{"formula": "Ti5GaSb3", "sg": "P63/mcm", "xc": "the Boltzmann equation for a metal (on r2SCAN's electron-phonon coupling, with PBEsol's spin-orbit correction)", "r2SCAN electron mean free path at 300 K, including any spin-orbit correction [nm]": 4.7, "ρph(300 K) from r2SCAN with any SOC correction [micro-ohm cm]": 80.44, "r2SCAN resistivity of a square wire of width 8 nm at 300 K, including any spin-orbit correction [micro-ohm cm]": 100.4, "electron momentum relaxation time at 300 K (Drude model) [fs]": 18.0, "resistivity anisotropy ρ_max/ρ_min (r2SCAN, with any spin-orbit correction)": 1.21, "electrical resistivity due to phonon scattering at 300 K in the direction of highest conductivity (r²SCAN plus any spin-orbit coupling correction) [micro-ohm cm]": 71.15}
{"formula": "Ba2LaNi3O7", "sg": "Pmmm", "xc": "r2SCAN meta-GGA", "remark": "the magnetic order is undecided", "highest magnetic moment on any atom [μB]": 1.44, "magnetization [T]": 0.10, "absolute value of the spin polarization at EF [%]": 26, "energy of the lowest non-ferromagnetic order relative to the ferromagnetic state [meV per magnetic atom]": -11}